Computed values

- gallium nitride (GaN), Pb replacing Ga, charge 0, spin 1/2, about C3v symmetry, nucleus: N with 3 Ga at 1.92 to 1.93 Å and 1 Pb at 2.23 Å, 3.66 Å from the atom with the most spin, mean of 3 alike: PBEsol on HSE06 geometries isotropic hyperfine parameter A$_{iso}$ of ¹⁴N 45.0 MHz, ¹⁴N dipolar HFCC A$_{dip}$ (A∥ = A$_{iso}$ + 2A_dip) 7.38 MHz, ¹⁴N quadrupole coupling constant e²qQ/h 0.12 MHz, Voronoi atomic spin population ρ 0.152 electrons
- cubic boron nitride, Fe replacing B, charge -1, spin 2, about D2d symmetry, nucleus: N with 4 B at 1.56 to 1.59 Å, 3.0 Å from the atom with the most spin, mean of 8 alike: PBEsol on HSE06 geometries (remark: not a gapped ground state in this method) isotropic hyperfine parameter A$_{iso}$ of ¹⁴N 0.56 MHz, ¹⁴N dipolar HFCC A$_{dip}$ (A∥ = A$_{iso}$ + 2A_dip) 0.20 MHz, ¹⁴N quadrupole coupling constant e²qQ/h -0.20 MHz, Voronoi atomic spin population ρ 0.007 electrons